When an O atom (of a hydroxyl; neighbours Zn at 1.99 Å (which has 4 O), Zn at 2.09 Å (4 O), Zn at 2.10 Å (4 O); H at 0.968 Å; 0.97 Å from the defect) at interstitial H (charge +1; as a hydroxyl; nearest metals Zn at 2.4 Å, Zn at 2.6 Å, Zn at 2.6 Å, Zn at 3.0 Å and Ga at 3.0 Å) in amorphous oxide of Ga and Zn in the atomic ratio 1:5 is calculated with HSE06 on r2SCAN geometries (remark: such values missed their lab check; a learned potential made the glass), the ¹⁷O NMR quadrupolar coupling parameter C_Q is -6.72 MHz and the EFG asymmetry parameter η is 0.13.
We ran PBE0-D3(BJ)/SMD//B3LYP-D4 on Si nitride Si-N scission by HF (Si(NH2)3-NHSiF3 cluster, aqueous phase) (3 added explicit waters, c(etchant) = 1 mol/L, associative path instead of the lowest path located) (remark: this method missed its lab check; ωB97M-V's Si-N barriers are far below those from measured etch rates) and found that its free energy of activation ΔG_act (25 °C, max. rise from reactants or any prior minimum) is 91.1 kJ/mol.
We ran r2SCAN+rVV10 on rescaled PBEsol geometries on the (110) face of cubic ruthenium aluminide (RuAl) (space group #221) (reconstruction not included) (remark: not checked against measurements) and found that its specific surface energy is 2.7 J/m2.
We ran RPBE//rev-vdW-DF2 on the reaction Rh(acac)(cod)* + O* → Rh(cod)* + CH3C(O)2CHC(CH3)O* on Rh(211) (acac: acetylacetonate, cod: 1,5-cyclooctadiene) (remark: this method puts whole depositions too far uphill) and found that its reaction energy relative to isolated adsorbed species, without coadsorbate interactions is 0.05 eV.
When an O atom (bonded to 4 In; 3.20 Å from the defect) at interstitial H (charge -1; as H on metal; nearest metals In at 1.8 Å, In at 2.1 Å, In at 2.9 Å, In at 2.9 Å and In at 3.2 Å) in amorphous phase of In-Ga-Zn-O with 10:1:1 cation stoichiometry is calculated with r²SCAN (remark: such values missed their lab check; a learned potential made the glass; usually not the lowest form at this charge), the ¹⁷O NMR quadrupolar coupling parameter C_Q is 2.17 MHz and the EFG asymmetry parameter η is 0.67.
When the isolated neutral S–Y diatomic system (interaction energy as a fraction of the bare internuclear repulsion, lowest state identified) is calculated with scalar-relativistic r2SCAN (remark: not checked against measurements), the interatomic screening function at 1.8 Å separation is -0.000260 and the interatomic screening function at 2 Å separation is -0.00101.
We ran LAK on r2SCAN geometries on an O atom (bonded to 3 In and 1 Ga; 3.09 Å from the defect) at an O vacancy holding one H (charge +1; as H on metal; the missing O was bonded to 3 In; nearest metals In at 2.1 Å, In at 2.1 Å, In at 2.1 Å, Ga at 3.5 Å and In at 3.8 Å) in amorphous In-Ga-Zn oxide (In:Ga:Zn = 3:1:1) (remark: such values missed their lab check; a learned potential made the glass) and found that its ¹⁷O NMR quadrupolar coupling parameter C_Q is -1.78 MHz.
When CsCl-type NiAl(110) with an ordered adlayer of one H atom per primitive surface cell (primitive surface cell) is calculated with r²SCAN (remark: the layer's order was imposed), the mean Ni-H bond length between added atoms and substrate is 1.71 Å.
When the reaction H(surface) + HF(g) → F(surface) + H2(g) on Si(111), with one H on each top Si atom, after replacing 2.6 H per nm² by F (1.15 nm² cell) is calculated with rev-vdW-DF2//r2SCAN+rVV10 (remark: r2SCAN+rVV10 missed its lab check on metals), the average reaction energy from zero to this coverage is -0.98 eV and the mean energy of reaction for raising the coverage from 0.9 per nm² to this value is -0.97 eV.
When H2 adsorbed on a full inhibitor layer of butanal (bound by butanal → C4H7O* + ½ H2; 3.8 per nm²) on clean Ru(0001) (lateral cell area 1.57 nm², under 10 Pa of gas) is calculated with transition-state theory on r2SCAN+rVV10 (remark: this method missed its lab check on layers' densities and losses; includes a rearrangement of the surface; the adsorbed molecule has a nearly broken bond), the log10(θ) at adsorption-desorption equilibrium for the intact molecule, 250 °C, reactions ignored is -7.3.
When the gas-phase conversion of RhCl3 to Rh(SiH3)Cl2 via silylation by Si2H6 with release of SiH3Cl is calculated with PW6B95-D3(BJ) on a saddle from the learned potential OrbMol-v2 (remark: not checked against measurements; DFT didn't confirm this saddle; a ground state's spin is unsure), the transition-state electronic energy relative to the separated reactants (triplet path) is -68.6 kJ/mol.
When Li on Hf's site in HfO2 (space group Pca21) (in the growth that favours it most, with chemical potentials relative to the elements of -2.8 eV for Li and -9.15 eV for Hf) is calculated with r2SCAN with HSE06 band edges (remark: not checked against measurements), the formation energy in the +1 charge state with the Fermi level at the valence band maximum is 4.08 eV, the formation energy in the 0 charge state with the Fermi level at the valence band maximum is 4.90 eV, the formation energy in the -1 charge state with the Fermi level at the valence band maximum is 5.88 eV, the formation energy in the -2 charge state with the Fermi level at the valence band maximum is 7.66 eV, the formation energy in the -3 charge state with the Fermi level at the valence band maximum is 9.03 eV and the formation energy with the Fermi level at midgap is -0.10 eV.
When gaseous CrOCl4 (name: tetrachlorooxochromium) is calculated with ωB97M-V without VV10//ωB97X-D3(BJ) (remark: not checked against measurements; spin-contaminated), the mean static electronic polarisability is 15.2 Å³.
We ran ωB97M-V//ωB97X-D3(BJ) on the gas-phase reaction e + SiH3(OCH2CF3) → SiH3 + OCH2CF3⁺ + 2e with rearrangement of the cation (remark: not checked against measurements) and found that its thermochemical threshold at 0 K is 12.55 eV.
We ran ωB97M-V//ωB97X-D3(BJ) on the gas-phase dissociative ionization e⁻ + FeCp → Fe + Cp⁺ + 2 e⁻ (remark: not checked against measurements; unsure, as CCSD(T) disagrees; a ground state's spin is unsure) and found that its thermochemical threshold at 0 K is 10.66 eV.
We ran HSE on a P atom occupying a N lattice site in 2H-aluminum nitride (charge +3, spin 1/2, about C1 symmetry, nucleus: Al with 3 N at 1.83 to 1.86 Å and 1 P at 2.49 Å, 2.49 Å from the atom with the most spin) (remark: a lower, rearranged state exists; the isotropic part lacks core polarization) and found that its ²⁷Al isotropic hyperfine coupling constant is -1.83 MHz and its ²⁷Al anisotropic hyperfine constant b (A∥ = a + 2b) is 6.65 MHz.
When the reaction MoO2Cl* → MoO2* + Cl* (further dissociation; following MoO2Cl2 → MoO2Cl* + Cl*; the grafted Mo is bonded to two O of the surface) on clean (10-10) facet of wurtzite-phase ZnO (slab model with a 1.34 nm² lateral cell) is calculated with transition-state theory on r2SCAN+rVV10 (remark: not checked against measurements), the log10 of k in 1/s for the activated step at a temperature of 100 °C is 6.8, the log10 of k in 1/s for the activated step at a temperature of 200 °C is 8.2, the log10 of k in 1/s for the activated step at a temperature of 300 °C is 9.1 and the log10 of k in 1/s for the activated step at a temperature of 400 °C is 9.7.
When a Ga atom (bonded to 5 O; 3.60 Å from the defect) at an O vacancy (charge 0; the missing O was bonded to 1 In, 1 Ga and 2 Zn; nearest metals Ga at 1.5 Å, Zn at 1.7 Å, In at 2.3 Å, Zn at 2.6 Å and Zn at 3.3 Å) in amorphous-phase InGaZnO4 is calculated with r²SCAN (remark: such values missed their lab check; a learned potential made the glass), the C_Q(⁷¹Ga) is 15.4 MHz and the EFG asymmetry parameter η is 0.55.
We ran r2SCAN+rVV10 on an O atom (in CO; bonded to C, and to 2 Mo of the surface; one of 2 alike) of the adsorbed product of the step Co(C5H5)(CO)* → Co(C5H5)* + CO* (earlier: CoCp(CO)2 dissociates at its bond to CO) on clean Mo(110) (θ = 0.89 nm⁻²) (remark: the product may have lower forms) and found that its O–C bond length is 1.27 Å, its minimum O–Mo bond distance to the substrate is 2.29 Å, its longest adsorbate–surface O–Mo bond is 2.38 Å and its height above the topmost non-hydrogen atom of the adsorbate-free surface is 1.9 Å.
We ran r²SCAN on an In atom (bonded to 6 O at 2.08 to 2.32 Å) in amorphous oxide of In and Zn in the atomic ratio 5:1 (non-defective cell, melt-quench realization 2) (remark: such values missed their lab check, which had only other elements; a learned potential made the glass) and found that its indium-115 quadrupolar coupling C_Q is -211 MHz and its EFG asymmetry parameter η is 0.78.
When H in an interstitial position in zinc-blende aluminum arsenide (space group #216) (charge +1, Cs but nearly C3v symmetry, local vibrational mode: the 6th highest of 6, in a phonon gap) is calculated with r²SCAN, the modal KE fraction (Al neighbour, 1.82 Å from defect H) is 0.38, the fractional contribution of the defect's hydrogen atom to the kinetic energy of the mode is 0.21, the fractional contribution to the mode kinetic energy from an As atom in the neighbourhood of the defect is 0.09, the modal KE fraction (As neighbour, 1.54 Å from defect H) is 0.09 and the vibration angle of the defect's H atom from a ⟨110⟩ direction is 21 °.
We ran LDA on r2SCAN+rVV10 geometries on a N-site vacancy defect within a 180° ferroelectric domain wall lying in the (10-10) plane of wurtzite GaN (IDB* (zigzag) domain wall, total defect charge q = +1, one per 99 Å² of wall area, no bowing or kinks during wall motion) (remark: not checked against measurements) and found that its domain-wall motion barrier without the defect, for the same wall area is 3.459 eV.
We ran r2SCAN+rVV10 on a vacuum-separated ZrO2 (211) slab containing 5 cation planes and constructed from the antipolar orthorhombic structure (space group Pbca) (orientation given in the axes of a 10.1 × 5.3 × 5.1 Å cell, both faces clean) (remark: not checked against measurements) and found that its average bond length in cation layer 1 from the surface (averaged over both surfaces) is 2.126 Å, its average bond length in cation layer 2 from the surface (averaged over both surfaces) is 2.149 Å and its average bond length in cation layer 3 from the surface (averaged over both surfaces) is 2.150 Å.
When hexagonal silicon carbide (SiC) (space group #186) (4H, uniaxial tensile stress along [10-10]) is calculated with r²SCAN, the bond distance r_Si–C (bond with the largest elongation, ε_tensile = 0%) is 1.885 Å, the bond distance r_Si–C (bond with the largest elongation, ε_tensile = 1%) is 1.896 Å, the bond distance r_Si–C (bond with the largest elongation, ε_tensile = 2.5%) is 1.914 Å, the bond distance r_Si–C (bond with the largest elongation, ε_tensile = 5%) is 1.947 Å, the bond distance r_Si–C (bond with the largest elongation, ε_tensile = 7.5%) is 1.985 Å and the bond distance r_Si–C (bond with the largest elongation, ε_tensile = 10%) is 2.030 Å.